| Formula | Case | Functional | Remark | Result |
|---|---|---|---|---|
| reaction Sc(cyclo[C(CH2)CHCHCHCH])(MeCp)2* → Sc(MeCp)2* + cyclo[C(CH2)CHCHCHCH]* on Al/Sc-terminated Al3Sc(111) | - | optB88-vdW//rev-vdW-DF2 | this method puts whole depositions too far uphill; a bond is so stretched that an adsorbate may be little more than its pieces | reaction energy E<sub>rxn</sub>, non-interacting separate adsorbates -0.30 eV |
| otherwise clean Si(001)-2×1 | reaction Ge2H5* → GeH2* + GeH3* (decomposition of an adsorbed fragment; the group's GeH3 moves to a surface Si atom that is two bonds from its site, and its Ge atom bonds to a surface Si atom that is three or more bonds from its site) at the two atoms of one dimer (Si-Ge2H5 and Si-H), 2.36 nm² cell | r2SCAN+rVV10 | not checked against measurements; other bonds change too; the surface rearranged as it relaxed | reaction energy (ΔE<sub>rxn</sub>) -0.34 eV |
| amorphous Si<sub>3</sub>N<sub>4</sub> slab bearing 4.3 NH<sub>2</sub> and 4.3 NH per square nanometer of surface | etch step (*N)2SiF2 + HCl(g) → (*N)SiClF2 + *NH (HCl breaking the Si-N back bond; once the site has reacted with 1 HF), fourfold-coordinated Si, initially 1.59/1.61 Å from its F neighbors and 1.73/1.75 Å from its N neighbors, 1.73 Å bond dissociates, 1.16 nm² simulation cell | HSE06-D3(BJ)//r2SCAN+rVV10 | not checked against measurements; one patch of a glass that a learned potential made; one site of one small amorphous model; other bonds change too; the surface is metastable, as it has a lower form | reaction energy ΔE at the best site identified (product minus isolated reactants) -0.86 eV |
| reaction CoCp2* → Co(cyclo[CCHCHCHCH])(Cp)* + H* on Al/Co-terminated CoAl(110) | - | rev-vdW-DF2 | this method puts whole depositions too far uphill; the program warned about an electronic state | reaction energy E<sub>rxn</sub>, non-interacting separate adsorbates -1.80 eV |
| surface reaction cyclo[CH(SiCl<sub>2</sub>)CHCHCHCH](ads) → cyclo[CH(SiCl)CHCHCHCH](ads) + Cl(ads) on MnP-type RhSi(011) (Si termination, b < a < c setting) | - | RPBE//rev-vdW-DF2 | not checked against measurements | reaction energy E<sub>rxn</sub>, non-interacting separate adsorbates -0.07 eV |
| amorphous TiO<sub>2</sub> film surface with an areal OH density of 4.1/nm² | reaction O-H* + HfCpCl3 → O-Hf(C5H5)Cl2* + HCl (HfCpCl3 = trichloro(cyclopentadienyl)hafnium), cell footprint 1.46 nm² | HSE06-D3(BJ)//r2SCAN+rVV10 | not checked against measurements; one patch of a glass that a learned potential made | reaction energy from the separated reactants to the adsorbed products -1.50 eV; reaction energy including product desorption, relative to the separated reactants -1.00 eV; gaseous product desorption energy 0.50 eV |
| amorphous HfO2 with 6.7 OH per nm² | reaction [C4H10O3Si]H* + HfCp(NMe2)3 → [C4H10O3Si]Hf(C5H5)(NMe2)2* + HNMe2 (HfCp(NMe2)3 = (cyclopentadienyl)tris(dimethylamido)hafnium) at a full inhibitor layer of butyltrihydroxysilane (bound by Si(nBu)(OH)3 + OH* → SiC4H11O3* + H2O; 4.2 per nm²), less one molecule per cell,, 1.19 nm² cell | optB88-vdW//r2SCAN+rVV10 | not checked against measurements; one patch of a glass that a learned potential made; the reference layer relaxed to a lower form | reaction energy from the separated reactants to the adsorbed products -1.48 eV |
| the reaction CH4* → CH3* + H* on Ir(111) precovered with 5.8 CH3C per nm² | 1.03 nm² cell | RPBE//rev-vdW-DF2 | not checked against measurements | reaction energy E<sub>rxn</sub>, non-interacting separate adsorbates 0.66 eV |